Calculated properties

PBEsol+U run on rhombohedral HfZr₂Ti₅N₈ [R3m, rhombohedral], O atom occupying a N lattice site (site 6 of 8), with 4.17% oxygen finished: electronic density of states near the Fermi level (within about 0.4 eV) = 0.387 states/eV per atom
DFT-PBEsol run on ε-titanium monoxide, Gd atom occupying a Ti lattice site (6-fold site), 1-in-18 replacement finished: electronic density of states near the Fermi level (within about 0.4 eV) = 0.164 states/eV per atom, spin polarization around the Fermi energy = -2.45 %, total spin moment ms of the cell = 6.91 μ_B, highest spin magnetic moment among all atomic sites = 6.777 μ_B
vdW-DF3-opt2 run on orthorhombic Ti₄SiC₂S [Amm2, orthorhombic] finished: electronic density of states near the Fermi level (within about 0.4 eV) = 0.372 states/eV per atom
DFT-HSE06 run on tetragonal Lu₂Ni₂In [P4/mbm, tetragonal], Ga atom occupying an In lattice site, 1-in-6 replacement finished: electronic density of states near the Fermi level (within about 0.4 eV) = 0.440 states/eV per atom